Simulation summary

PBEsol with a finer k-mesh on r2SCAN+rVV10 geometries run on short-circuited Mo(110)/ZrO2(001)/Mo(110) capacitor with a monoclinic (P21/c) film, 8 cation planes thick, clamped to the polar phase's lattice, twofold axis a along the polar phase's long axis, bcc Mo strained to fit the film, abrupt single-domain model (remark: the same calculation in HSE06 missed its lab check) finished: n-type Schottky barrier height ΦBn (mean of the two interfaces) = 0.74 eV, valence band offset to the electrode Fermi level, averaged over both interfaces = 2.90 eV
ωB97X-D3(BJ) run on gaseous SbClBr2⁻, doublet, anion of: dibromochloroantimony finished: net atomic charge of antimony in the Hirshfeld scheme = 0.20 e, net atomic charge of chlorine in the Hirshfeld scheme = -0.26 e, Hirshfeld charge on each Br atom = -0.47 e, Hirshfeld ρs(Sb) = 0.82, Hirshfeld ρs(Cl) = 0.07, per-atom Br Hirshfeld spin population = 0.06
r2SCAN+rVV10 run on Si(OEt)4 adsorbed on amorphous HfO2 with 6.7 OH per nm², coverage 0.84 per nm², intact (remark: one small patch, and a learned potential made the glass; a bond of the surface opens) finished: shortest adsorbate–surface O–Hf distance = 2.25 Å, shortest adsorbate–surface Si–O distance = 1.88 Å, largest Δd(Si-O) on adsorption = 0.098 Å, largest Δd(C-O) on adsorption = 0.023 Å
r2SCAN+rVV10 run on short-circuited metal-insulator-metal stack of hexagonal wurtzite AlN(0001) with VO2-terminated SrVO3(001) on both sides, 8 cation planes thick, cubic perovskite SrVO3 strained to fit the film, abrupt single-domain model, at the interface that the polarization points away from (remark: not checked against measurements; an electrode reconstructed) finished: interplanar distance from the film's interfacial cation layer to the nearest electrode plane = 2.79 Å, first-layer buckling of the electrode = 1.01 Å, net Bader charge on the half of the electrode adjacent to the interface = 2.68 e/nm², mean Bader charge q_Bader of the film's outermost N = -2.17 e, max. height of film N above the film's terminating cation layer = 0.82 Å
one-shot HSE06 on r2SCAN+rVV10 orbitals and geometries run on a free-standing (001) film of 6 cation layers cut from tetragonal (P42/nmc) ZrO2, indexed on a 3.6 × 3.6 × 5.2 Å cell, with 2 NH3 taken up on each face per 26 Å² cell (remark: not checked against measurements) finished: polymorph energy of the bulk from which the slab was cut, measured from the monoclinic (P21/c) bulk = 96.6 meV per cation
PBEsol on r2SCAN+rVV10 geometries run on ferroelectric o-phase (Pca21) Hf0.5Zr0.5O2 (001) layer between two grounded Ti-terminated TiN (111) contacts, 8 cation planes thick, ordered alloy, rock-salt TiN strained to fit the film, abrupt single-domain model, polarization counted from cubic fluorite, with 1/2 O added for each outermost cation at its top interface, at the top electrode (remark: the same calculation in r2SCAN+rVV10 missed its lab check; includes any change in the interface's bonding) finished: Φn(P away from electrode) − Φn(P toward electrode) = 0.17 eV
vdW-DF2 run on SiH2(NEt2)2 adsorbed on bare Co(0001), coverage 0.68 per nm², reacted: split into SiC8H21N2 (on Co) and H (on Co), 1 Si-H bond opened (remark: the same calculation in r2SCAN+rVV10 missed its lab check; other products may be lower) finished: adsorption energy of the reacted state relative to the gas-phase molecule (negative if exothermic) = -1.27 eV
detailed balance with unit sticking on r2SCAN+rVV10//rev-vdW-DF2 run on SiH3F on Si-terminated NbSi2(10-12) (remark: the same calculation in rev-vdW-DF2 missed its lab check on binding energies; some starts fell apart, so it may be short-lived) finished: log10(k_des/s⁻¹) at 200 °C = 5.5, log10(k_des/s⁻¹) at 300 °C = 7.4, log10(k_des/s⁻¹) at 400 °C = 8.8
r2SCAN with semicore states run on amorphous InGaZnO4, Zn atom (bonded to 4 O at 1.90 to 2.08 Å), defect-free, quenched sample 7 (remark: such values missed their lab check; a learned potential made the glass) finished: nuclear quadrupole coupling constant C_Q of ⁶⁷Zn = 17.8 MHz
r2SCAN ΔSCF run on GaAs, interstitial Mo (Mo(i)), charge 0, atom: Ga with 4 As at 2.41 to 2.50 Å and 1 Mo at 2.56 Å, 2.6 Å from the defect (remark: such values missed their lab check, which had only other elements; one k-point can split like atoms by about 0.3 eV) finished: Ga 2p core-level shift relative to the perfect crystal = -0.18 eV, initial-state term of ΔEB(Ga 2p) (defective minus perfect crystal) = -0.09 eV, final-state contribution to the Ga 2p core-level shift relative to the perfect crystal = -0.09 eV
ωB97M-V/C-PCM//B3LYP-D4 run on aqueous cleavage of the Si-B bond of SiH2(OH)-BH3⁻ (a cluster model of boron-doped silicon) by F⁻, 3 further explicit waters, etchant at 1 mol/L, direct path with no adduct (remark: this method missed its lab check; continuum solvation is poor at so high a charge) finished: relative Gibbs energy of the pre-reactive complex (25 °C, separated reactants as zero) = 26.8 kJ mol⁻¹, G_rel of the first TS (H transfer) at 25 °C, referenced to the free reactants = 159.3 kJ mol⁻¹, G_rel (intermediate, scissile bond intact, 25 °C, zero at separated reactants) = 76.7 kJ mol⁻¹, Gibbs energy of the second transition state relative to the separated reactants (Si-F forms and Si-B breaks, 25 °C) = 89.9 kJ/mol, relative free energy of the product complex (PC) at 25 °C, with the sum of the isolated reactants set to zero = -59.4 kJ mol⁻¹
r2SCAN+rVV10 run on wurtzite AlN with Sc on 41.7% of the cation sites, (0001) film at +2% biaxial strain, one quasi-random Al28Sc20N48 cell, uniform polarization reversal through the layered hexagonal structure (remark: not checked against measurements) finished: energy barrier to polarisation reversal, ΔEb = 66.8 meV per formula unit, ΔE(reversed − initial), same dopant site occupancy = -2.0 meV per formula unit